DFT results

formula, case, method, remark, result
gaseous AlH(NMe2)2, name: bis(dimethylamido)hydridoaluminium, ωB97M-V//ωB97X-D3(BJ), the ion is at best metastable, "Al 3p component of the MO hosting the attached electron after geometry relaxation of the anion 60 %; Al 3s component of the MO hosting the attached electron after geometry relaxation of the anion 15 %; N 2p component of the MO hosting the attached electron after geometry relaxation of the anion 8 %; H 1s component of the MO hosting the attached electron after geometry relaxation of the anion 7 %; residual weight of the relaxed anion's extra-electron orbital after projecting out the occupied free-atom shells 7 %; r_rms (added-electron orbital, anion at its optimized geometry) 2.4 angstrom"
gaseous AlMe2, name: dimethylaluminium, ωB97M-V//ωB97X-D3(BJ), -, Al 3p component of the MO hosting the attached electron after geometry relaxation of the anion 36 %; Al 3s component of the MO hosting the attached electron after geometry relaxation of the anion 34 %; C 2p component of the MO hosting the attached electron after geometry relaxation of the anion 10 %; H 1s component of the MO hosting the attached electron after geometry relaxation of the anion 6 %; C 2s component of the MO hosting the attached electron after geometry relaxation of the anion 4 %; residual weight of the relaxed anion's extra-electron orbital after projecting out the occupied free-atom shells 10 %